1. tetragonal MgCu5Ge2 (P4/mmm, No. 123): DFT-r2SCAN mean Bader basin volume V_Bader of Mg 5.3 Å³, mean Bader basin volume V_Bader of Cu 13.1 Å³, mean Bader basin volume V_Bader of Ge 17.8 Å³
2. Rb5Pu2F12 (C2/m): r²SCAN+U mean Bader basin volume V_Bader of Rb 26.1 Å³, mean Bader basin volume V_Bader of Pu 16.1 Å³, mean Bader basin volume V_Bader of F 16.0 Å³
3. CaCu5-type LaCu5 (P6/mmm): DFT-r2SCAN mean Bader basin volume V_Bader of La 20.9 Å³, mean Bader basin volume V_Bader of Cu 14.5 Å³
4. rhombohedral K2TiTeO6 (R3, No. 146): DFT-r2SCAN mean Bader basin volume V_Bader of K 18.4 Å³, mean Bader basin volume V_Bader of Ti 7.1 Å³, mean Bader basin volume V_Bader of Te 8.9 Å³, mean Bader basin volume V_Bader of O 15.6 Å³
5. tetragonal Mg2Ni5AlB2 (P4/mbm, No. 127): DFT-r2SCAN mean Bader basin volume V_Bader of Mg 5.1 Å³, mean Bader basin volume V_Bader of Ni 14.8 Å³, mean Bader basin volume V_Bader of Al 7.5 Å³, mean Bader basin volume V_Bader of B 8.7 Å³
6. orthorhombic HoPS (Pnma, No. 62): DFT-r2SCAN mean Bader basin volume V_Bader of Ho 14.6 Å³, mean Bader basin volume V_Bader of P 20.4 Å³, mean Bader basin volume V_Bader of S 23.7 Å³
7. orthorhombic YGaS3 (Ama2, No. 40): r²SCAN+rVV10 mean Bader basin volume V_Bader of Y 14.3 Å³, mean Bader basin volume V_Bader of Ga 12.9 Å³, mean Bader basin volume V_Bader of S 31.9 Å³
8. monoclinic YZrNbN3 (P21/m, No. 11): DFT-r2SCAN mean Bader basin volume V_Bader of Y 12.4 Å³, mean Bader basin volume V_Bader of Zr 11.6 Å³, mean Bader basin volume V_Bader of Nb 12.9 Å³, mean Bader basin volume V_Bader of N 12.5 Å³
9. Ho2RhSi3 (P63/mmc): DFT-r2SCAN mean Bader basin volume V_Bader of Ho 15.8 Å³, mean Bader basin volume V_Bader of Rh 22.6 Å³, mean Bader basin volume V_Bader of Si 19.2 Å³
10. orthorhombic Co2NiGa2 (Cmcm, No. 63): DFT-r2SCAN mean Bader basin volume V_Bader of Co 11.7 Å³, mean Bader basin volume V_Bader of Ni 11.9 Å³, mean Bader basin volume V_Bader of Ga 11.6 Å³
11. NaCoPaO4 (Imma): r²SCAN+U mean Bader basin volume V_Bader of Na 9.0 Å³, mean Bader basin volume V_Bader of Co 9.9 Å³, mean Bader basin volume V_Bader of Pa 16.3 Å³, mean Bader basin volume V_Bader of O 15.9 Å³
12. tetragonal LaRhSi (P4/nmm, No. 129): DFT-r2SCAN mean Bader basin volume V_Bader of La 27.2 Å³, mean Bader basin volume V_Bader of Rh 18.3 Å³, mean Bader basin volume V_Bader of Si 20.7 Å³
13. tetragonal Sr2Au4InSn3 (P-4m2, No. 115): DFT-r2SCAN mean Bader basin volume V_Bader of Sr 20.4 Å³, mean Bader basin volume V_Bader of Au 28.4 Å³, mean Bader basin volume V_Bader of In 22.7 Å³, mean Bader basin volume V_Bader of Sn 24.3 Å³
14. SrIrCuGa (R3m): DFT-r2SCAN mean Bader basin volume V_Bader of Sr 20.7 Å³, mean Bader basin volume V_Bader of Ir 28.5 Å³, mean Bader basin volume V_Bader of Cu 18.2 Å³, mean Bader basin volume V_Bader of Ga 18.1 Å³
15. cubic Cs2KMoF6 (Fm-3m, No. 225): r²SCAN+U mean Bader basin volume V_Bader of Cs 34.9 Å³, mean Bader basin volume V_Bader of K 17.8 Å³, mean Bader basin volume V_Bader of Mo 12.4 Å³, mean Bader basin volume V_Bader of F 16.0 Å³
16. Ca4PtCu (C2/c): DFT-r2SCAN mean Bader basin volume V_Bader of Ca 19.3 Å³, mean Bader basin volume V_Bader of Pt 43.3 Å³, mean Bader basin volume V_Bader of Cu 52.5 Å³